orthorhombic Pmc2₁ MgZnO2 with Sb at 1.3×10²¹ cm⁻³ on 6.25% of Zn sites, ordered alloy, periodic array of neutral dopants, at the undoped r2SCAN lattice, site symmetry m, no spin-orbit coupling
functional: HSE06 on r2SCAN geometries
remark: not checked against measurements; another form is close in energy, and other methods may prefer it; the mass is rough, as the band is strongly mixed
carrier group velocity at the Fermi surface divided by that of the pristine host band, corrected for the array's zone folding: 0.79

α-phase Ga2O3 (space group R-3c) with 6.25% of the Ga atoms replaced by W (2.6×10²¹ cm⁻³), periodic array of neutral dopants, at the undoped r2SCAN lattice, no spin-orbit coupling
functional: LAK on r2SCAN geometries
remark: not checked against measurements
zone-folding-corrected conduction-band group velocity relative to the undoped band's, at the Fermi level that one electron per dopant would give: 0.98
unfolded conduction band (CB) weight at the Fermi level for an electron density equal to the dopant density: 93 %
site-projected CB weight on W (at the filling level for 1 electron/dopant): 2.6 %
host CB weight on the substitution site before doping (at EF for one electron per dopant): 3.3 %

In2O3 (Ia-3) doped with selenium to 9.5×10²⁰ cm⁻³ (2.08% of the oxygen sites), periodic array of neutral dopants, at the undoped r2SCAN lattice, no spin-orbit coupling
functional: TASK on r2SCAN geometries
remark: not checked against measurements
zone-folding-corrected conduction-band group velocity relative to the undoped band's, at the Fermi level that one electron per dopant would give: 1
unfolded conduction band (CB) weight at the Fermi level for an electron density equal to the dopant density: 96 %
site-projected CB weight on Se (at the filling level for 1 electron/dopant): 1.4 %
host CB weight on the substitution site before doping (at EF for one electron per dopant): 0.9 %

InAs (F-43m) with Y on 3.12% of the In sites (5.6×10²⁰ cm⁻³), periodic array of neutral dopants, at the undoped r2SCAN+rVV10 lattice, no spin-orbit coupling
functional: TASK on r2SCAN geometries
remark: not checked against measurements
zone-folding-corrected conduction-band group velocity relative to the undoped band's, at the Fermi level that one electron per dopant would give: 0.96
unfolded conduction band (CB) weight at the Fermi level for an electron density equal to the dopant density: 89 %
site-projected CB weight on Y (at the filling level for 1 electron/dopant): 1.4 %
host CB weight on the substitution site before doping (at EF for one electron per dopant): 1.8 %